First-principles data

DFT-r2SCAN gives the indium hafnium sulfide InHf$_5$S$_8$ (space group C2/m, #12) an ε″ (interband, 0.5 eV) of 33, an ε″ (interband, 0.75 eV) of 22, an ε″ (interband, 1 eV) of 17, an ε″ (interband, 1.25 eV) of 14, an ε″ (interband, 1.5 eV) of 11 and an ε″ (interband, 2 eV) of 4.0.
r2SCAN+rVV10 gives TaWSe4 (space group P-6m2) a g(E$_F$) of 0.26 per eV per atom.
DFT-r2SCAN gives the magnesium rhodium germanide MgRh$_2$Ge (space group P4/mmm, #123) a CIE 1976 lightness of 76, a CIE 1976 a* coordinate of -1, a b* coordinate in CIELAB colour space of -2 and a CIELAB chroma C* of 3.
r2SCAN+rVV10 predicts that the barium magnesium antimonide Ba$_3$Mg$_2$Sb$_4$ (space group C2/m, #12) has a second-order elastic constant C$_{46}$ of 4.6 GPa.